θ-CuAl2 (I4/mcm), Mg on Cu's site; DFT (PBEsol) (remark: not checked against measurements); trace of the relaxation volume tensor: 12.4 Å3; dE_f/dε for biaxial strain in the (001) plane, tension positive: -97 meV/%; strain coefficient of the formation energy for uniaxial stress along [100], tension positive: -32 meV/%
the reaction CH2COH* → CH2CO* + H* on Ir(111); harmonic transition-state theory on optB88-vdW//rev-vdW-DF2 (remark: the same calculation in rev-vdW-DF2 missed its lab check on barriers); log₁₀ of the forward rate constant kf (s⁻¹) at 200 °C: 8.1; log₁₀ of the forward rate constant kf (s⁻¹) at 300 °C: 8.9; log₁₀ of the forward rate constant kf (s⁻¹) at 400 °C: 9.5; common logarithm of the rate constant of the back reaction in s⁻¹ per site, at 300 °C and unit coverages: 7.9
NH3-assisted hydrolysis of the Ge–O bond in the GeO2 cluster model Ge(OH)3-OGe(OH)3 in aqueous solution, 3 further explicit waters, etchant at 1 mol/L, associative path; r²SCAN-D4/SMD//B3LYP-D4 (remark: this method missed its lab check); activation free energy at 25 °C (largest rise from the reactants or any earlier minimum): 28.0 kJ/mol; log10 k (Eyring, per bond, k in s⁻¹, 25 °C, 1 M etchant): 7.9
interstitial H in amorphous In-Ga-Zn-O with an In:Ga:Zn atomic ratio of 3:2:1, mean over 3 sites with 1 Ga + 1 Zn around the hydroxyl's O, Fermi level at the conduction band minimum, against ½H2; hybrid DFT (HSE06) (remark: a learned potential made the glass; not checked against measurements); charged-state formation energy (q = +1): -0.75 eV
the aqueous cleavage of the Si-C bond of Si(OH)3-CH2SiH3 (a cluster model of SiC or SiCO) by HF, 3 further explicit waters, etchant at 1 mol/L, dissociative path; ωB97M-V/SMD//B3LYP-D4 (remark: this method missed its lab check; no saddle was found, so a constrained structure stands in for it); Gibbs free energy at 25 °C of the 3rd activated complex (Si-F bond making plus 3 hydrogen transfers) minus that of the isolated reactants: 144.0 kJ/mol
Ir-rich anti-phase boundary on the (1 1 1) plane with translation vector 1/2[1 -1 1] in IrAl (CsCl structure); RPBE (remark: not checked against measurements); anti-phase boundary energy with μ_Al set to that of elemental aluminum: 2.777 J m⁻²
freestanding (101)-oriented monoclinic ZrO2 (P21/c) thin film with a thickness of 12 cation layers, bare; r²SCAN+rVV10 (remark: not checked against measurements); average bond length d_avg of surface O coordinated to 2 metal atoms: 2.00 Å; mean net Bader charge of surface O coordinated to 2 metal atoms: -1.27 e; average bond length d_avg of surface O coordinated to 3 metal atoms: 2.14 Å; mean net Bader charge of surface O coordinated to 3 metal atoms: -1.32 e
clean Ru(0001) vs. SiOCH modelled as methylated a-SiO2 with 2.8 Si-CH3/nm² and 1.4 OH/nm², initial uptake of tricarbonyl(trimethylenemethane)ruthenium after the inhibitor aniline (100 Pa; a full layer wherever it stays), precursor at 10 Pa; transition-state theory on rev-vdW-DF2//r²SCAN+rVV10 (no better than guessing on published processes) (remark: this method missed its lab check on sticking probabilities; first steps on ideal surfaces, not a film's selectivity; one patch of a glass that a learned potential made; the limits are for a further step that takes 1 s or no time; the slab may have a lower form; this approach missed its lab check on selectivity; uptake on Ru(0001) may be too high; uptake on SiOCH is rough); lower limit of log10 of the uptake-rate ratio Ru(0001)/SiOCH at 250 °C: 9.9; lower limit of log10 of the uptake-rate ratio Ru(0001)/SiOCH at 350 °C: 9.0; upper limit of the log10 uptake-rate ratio Ru(0001)/SiOCH at 250 °C: 12.3; upper limit of the log10 uptake-rate ratio Ru(0001)/SiOCH at 350 °C: 13.1
β-Si3N4 (#176), Bi incorporated on the Si sublattice, charge -1, atom: Si with 4 N at 1.62 to 1.78 Å, 2.9 Å from the defect; HSE06 ΔSCF on r²SCAN geometries (remark: such values missed their lab check; the frozen core may make Si's shifts 10 to 20% too large); ΔEB(Si 2p) relative to the perfect crystal: -1.52 eV
(-111) surface of β-ZrF4, reaction Zr* + TMEDA(g) → Zr(TMEDA)* (TMEDA = tetramethylethylenediamine) at a top Zr atom (originally bonded to 6 F), 1.80 nm² cell; rev-vdW-DF2//r²SCAN+rVV10 (remark: not checked against measurements); ΔE_uptake of the ligand: -1.45 eV
OH-terminated amorphous SiO2 (4.1 OH nm⁻²), reaction O-H* + GaCl3 → O-GaCl2* + HCl, 1.45 nm² cell; ωB97M-V//r²SCAN+rVV10 (remark: not checked against measurements; one patch of a glass that a learned potential made; the reference surface relaxed to a lower form; the slab has a lower form); reaction energy to the adsorbed products, relative to the separated reactants: -0.49 eV; ΔE_rxn (separated reactants → separated products): -0.19 eV; ΔE_des (gaseous product): 0.30 eV
pre-reactive complex for gas-phase ligand exchange between MoO2I2 and BH3 to form MoH(O)2I and BH2I, singlet; ωB97X-D3(BJ); r(Mo–I) of the scissile bond: 2.63 Å; Mo-I MBO (bond broken on reaction): 1.17; r(B–H) of the scissile bond: 1.41 Å; B-H MBO (bond broken on reaction): 0.38; distance between the Mo and H atoms that become bonded in the reaction: 1.79 Å; Mayer bond order for the molybdenum–hydrogen bond established in the course of the reaction: 0.56